Simulation summary

Task: estimate the G0W0@ωB97X-D3(BJ)//ωB97X-D3(BJ) result for gaseous InCl2(OSiMe3) (name: dichloro(trimethylsiloxo)indium).
Answer: binding energy of occupied level 1 (counted from the highest, with levels of like energy grouped) 10.6 eV

Q: What does G0W0@ωB97X-D3(BJ)//ωB97X-D3(BJ) give for gaseous CrCl4 (name: chromium tetrachloride) (remark: not checked against measurements)?
A: The binding energy of occupied level 1 (counted from the highest, with levels of like energy grouped) is 10.9 eV, the binding energy of occupied level 2 (counted from the highest, with levels of like energy grouped) is 11.9 eV, the binding energy of occupied level 3 (counted from the highest, with levels of like energy grouped) is 13.2 eV, the binding energy of occupied level 4 (counted from the highest, with levels of like energy grouped) is 13.3 eV, the binding energy of occupied level 5 (counted from the highest, with levels of like energy grouped) is 13.8 eV and the binding energy of occupied level 6 (counted from the highest, with levels of like energy grouped) is 14.0 eV.

Task: estimate the G0W0@ωB97X-D3(BJ)//ωB97X-D3(BJ) result for gaseous GeMe3(vinyl) (name: trimethyl(vinyl)germane).
Answer: binding energy of occupied level 1 (counted from the highest, with levels of like energy grouped) 9.8 eV, binding energy of occupied level 2 (counted from the highest, with levels of like energy grouped) 10.5 eV, binding energy of occupied level 3 (counted from the highest, with levels of like energy grouped) 10.9 eV, binding energy of occupied level 4 (counted from the highest, with levels of like energy grouped) 13.7 eV, binding energy of occupied level 5 (counted from the highest, with levels of like energy grouped) 13.8 eV and binding energy of occupied level 6 (counted from the highest, with levels of like energy grouped) 14.2 eV

Q: What does G0W0@ωB97X-D3(BJ)//ωB97X-D3(BJ) give for gaseous GeCl2(SMe2) (name: dichloro(dimethyl sulfide)germanium)?
A: The binding energy of occupied level 1 (counted from the highest, with levels of like energy grouped) is 9.1 eV, the binding energy of occupied level 2 (counted from the highest, with levels of like energy grouped) is 10.6 eV, the binding energy of occupied level 3 (counted from the highest, with levels of like energy grouped) is 11.0 eV, the binding energy of occupied level 4 (counted from the highest, with levels of like energy grouped) is 11.5 eV, the binding energy of occupied level 5 (counted from the highest, with levels of like energy grouped) is 11.7 eV and the binding energy of occupied level 6 (counted from the highest, with levels of like energy grouped) is 12.4 eV.

Q: What does G0W0@ωB97X-D3(BJ)//ωB97X-D3(BJ) give for gaseous SnMe(NH2)2 (name: diamido(methyl)tin) (remark: not checked against measurements)?
A: The binding energy of occupied level 1 (counted from the highest, with levels of like energy grouped) is 7.4 eV, the binding energy of occupied level 2 (counted from the highest, with levels of like energy grouped) is 9.1 eV, the binding energy of occupied level 3 (counted from the highest, with levels of like energy grouped) is 9.7 eV, the binding energy of occupied level 4 (counted from the highest, with levels of like energy grouped) is 9.8 eV, the binding energy of occupied level 5 (counted from the highest, with levels of like energy grouped) is 10.5 eV and the binding energy of occupied level 6 (counted from the highest, with levels of like energy grouped) is 10.8 eV.

Q: What does G0W0@ωB97X-D3(BJ)//ωB97X-D3(BJ) give for gaseous HfCpCl (name: chloro(cyclopentadienyl)hafnium) (remark: not checked against measurements; a ground state's spin is unsure; spin-contaminated)?
A: The binding energy of occupied level 1 (counted from the highest, with levels of like energy grouped) is 6.5 eV, the binding energy of occupied level 2 (counted from the highest, with levels of like energy grouped) is 9.7 eV, the binding energy of occupied level 3 (counted from the highest, with levels of like energy grouped) is 11.4 eV, the binding energy of occupied level 4 (counted from the highest, with levels of like energy grouped) is 12.0 eV, the binding energy of occupied level 5 (counted from the highest, with levels of like energy grouped) is 13.7 eV and the binding energy of occupied level 6 (counted from the highest, with levels of like energy grouped) is 14.1 eV.

Task: estimate the G0W0@ωB97X-D3(BJ)//ωB97X-D3(BJ) result for gaseous AsOBr3 (name: tribromooxoarsenic).
Answer: binding energy of occupied level 1 (counted from the highest, with levels of like energy grouped) 11.1 eV, binding energy of occupied level 2 (counted from the highest, with levels of like energy grouped) 11.3 eV, binding energy of occupied level 3 (counted from the highest, with levels of like energy grouped) 11.6 eV, binding energy of occupied level 4 (counted from the highest, with levels of like energy grouped) 12.1 eV, binding energy of occupied level 5 (counted from the highest, with levels of like energy grouped) 12.3 eV and binding energy of occupied level 6 (counted from the highest, with levels of like energy grouped) 14.2 eV

Task: estimate the G0W0@ωB97X-D3(BJ)//ωB97X-D3(BJ) result for gaseous WCl5(SH) (name: pentachloro(sulfanyl)tungsten) (remark: not checked against measurements).
Answer: binding energy of occupied level 1 (counted from the highest, with levels of like energy grouped) 10.2 eV, binding energy of occupied level 2 (counted from the highest, with levels of like energy grouped) 11.1 eV, binding energy of occupied level 3 (counted from the highest, with levels of like energy grouped) 11.4 eV, binding energy of occupied level 4 (counted from the highest, with levels of like energy grouped) 11.8 eV, binding energy of occupied level 5 (counted from the highest, with levels of like energy grouped) 12.6 eV and binding energy of occupied level 6 (counted from the highest, with levels of like energy grouped) 13.4 eV

Q: What does G0W0@ωB97X-D3(BJ)//ωB97X-D3(BJ) give for gaseous SnF4(py) (name: tetrafluoro(pyridine)tin)?
A: The binding energy of occupied level 1 (counted from the highest, with levels of like energy grouped) is 11.1 eV.

Q: What does G0W0@ωB97X-D3(BJ)//ωB97X-D3(BJ) give for gaseous NHBr2 (name: dibromoamine)?
A: The binding energy of occupied level 1 (counted from the highest, with levels of like energy grouped) is 10.0 eV, the binding energy of occupied level 2 (counted from the highest, with levels of like energy grouped) is 10.8 eV, the binding energy of occupied level 3 (counted from the highest, with levels of like energy grouped) is 11.4 eV, the binding energy of occupied level 4 (counted from the highest, with levels of like energy grouped) is 11.5 eV, the binding energy of occupied level 5 (counted from the highest, with levels of like energy grouped) is 13.8 eV and the binding energy of occupied level 6 (counted from the highest, with levels of like energy grouped) is 15.1 eV.

Q: What does G0W0@ωB97X-D3(BJ)//ωB97X-D3(BJ) give for gaseous SF6 (name: sulfur hexafluoride)?
A: The binding energy of occupied level 1 (counted from the highest, with levels of like energy grouped) is 15.9 eV, the binding energy of occupied level 2 (counted from the highest, with levels of like energy grouped) is 17.1 eV, the binding energy of occupied level 3 (counted from the highest, with levels of like energy grouped) is 18.4 eV and the binding energy of occupied level 4 (counted from the highest, with levels of like energy grouped) is 19.8 eV.

Task: estimate the G0W0@ωB97X-D3(BJ)//ωB97X-D3(BJ) result for gaseous Ni(NH2) (name: amidonickel) (remark: not checked against measurements).
Answer: binding energy of occupied level 1 (counted from the highest, with levels of like energy grouped) 7.5 eV, binding energy of occupied level 2 (counted from the highest, with levels of like energy grouped) 8.2 eV, binding energy of occupied level 3 (counted from the highest, with levels of like energy grouped) 8.4 eV, binding energy of occupied level 4 (counted from the highest, with levels of like energy grouped) 8.6 eV, binding energy of occupied level 5 (counted from the highest, with levels of like energy grouped) 8.6 eV and binding energy of occupied level 6 (counted from the highest, with levels of like energy grouped) 8.7 eV